Simulation summary

We ran DFT (r2SCAN) on an O atom (bonded to 2 In and 1 Ga; 3.10 Å from the defect) at interstitial H (charge -1; as a hydroxyl; nearest metals Ga at 2.4 Å, In at 2.5 Å, Zn at 2.7 Å, In at 2.9 Å and In at 3.0 Å) in amorphous InGaZnO4 of low density (4.75 g/cm³) (remark: such values missed their lab check; a learned potential made the glass; metals trap two of the electrons, and in HSE06 such forms are almost never as stable as charge +1) and found that its quadrupole coupling C_Q of ¹⁷O is 3.61 MHz and its field-gradient asymmetry η is 0.49.